DFT results

crystal & space group & expt. & method & remark & calculated VBM–CBM gap [eV] \\
\hline
GaBrF & P2₁/c, No. 14 & - & r2SCAN+rVV10 & - & 4.0 \\
Mo₉Al₂Si & P4₂/mmc, No. 131 & - & r²SCAN & - & 0.0 \\
SrICl & Pnma, No. 62 & - & HSE & - & 4.8 \\
Ca5P8 & C2/m & - & GW (G0W0@r2SCAN) & - & 2.1 \\
KBeH₃ perovskite & - & - & HSE & - & 1.2 \\
CsAlS₂ & C2/c, No. 15 & - & DD-RSH-CAM with spin-orbit coupling & - & 5.9 \\
Bi4Te2O9Br2 & P4mm & - & HSE & - & 3.0 \\
MgP₂H₂F₁₀ & P-1, No. 2 & - & HSE & - & 9.3 \\
LiMgBr₃ & R-3, No. 148 & - & HSE & - & 5.6 \\
NbCoB₂ & Pnma, No. 62 & - & r²SCAN & - & 0.0 \\
ZnIBr & P222₁, No. 17 & - & HSE & - & 3.8 \\
Rh₄Ir₃P₄ & P-6m2, No. 187 & - & r²SCAN & - & 0.0 \\
chalcopyrite MgSiP₂ & - & band gap = 2.03 eV (chalcopyrite, 298 K, pseudodirect, E perpendicular to c, photoconductivity) & HSE & - & 2.0 \\
Li₂Al₅H & R-3m, No. 166 & - & r²SCAN & - & 0.0 \\
SnI2 & C2/m & band gap = 2.4 eV & HSE & - & 2.2 \\
Sn₃I₈Cl₁₂ & C2, No. 5 & - & HSE & - & 1.7 \\
LiBaLuO₃ & Cmcm, No. 63 & - & r2SCAN+rVV10 & - & 3.2 \\
ScCuSn & F-43m & - & HSE & - & 0.0 \\
BaZn₂P₂ & Pnma, No. 62 & - & DD-RSH-CAM with spin-orbit coupling & - & 1.0 \\
TbTaOs₂ & Fm-3m, No. 225 & - & HSE & 4f levels left out & 0.0 \\
Ca2WO5 & Pna21 & - & r²SCAN & - & 3.6 \\
YCuS₂ & P3m1, No. 156 & - & DD-r2SCANH with spin-orbit coupling & - & 2.4 \\
Ca(BF4)2 & I4/m & - & HSE & - & 10.4 \\
InSn₂F₅ & P-1, No. 2 & - & HSE & - & 3.3 \\